Computed values

According to harmonic transition-state theory on r²SCAN+rVV10//rev-vdW-DF2, the reaction HCOOH* → HCO* + OH* on Ru(0001) precovered with 1.3 (EtCp) per nm² (1.59 nm² cell) (remark: the same calculation in rev-vdW-DF2 missed its lab check on clean surfaces' barriers; any barrier to entering the layer is left out) has a log10 of the reaction probability per collision from the gas (300 °C, if the layer doesn't block it) of 0.0.
At the harmonic transition-state theory on optB88-vdW//rev-vdW-DF2 level, the elementary step H<sub>2</sub>O* → OH* + H* on F-covered Mo(110) with 10.7 preadsorbed F atoms per nm² (1.12 nm² cell) (remark: the same calculation in rev-vdW-DF2 missed its lab check on clean surfaces' barriers; the layer has a lower arrangement that the search missed; the barrier may be too high, as the path starts above the reactants' lowest state; any barrier to entering the layer is left out) shows a log10 of the reaction probability per collision from the gas (300 °C, if the layer doesn't block it) of -2.2.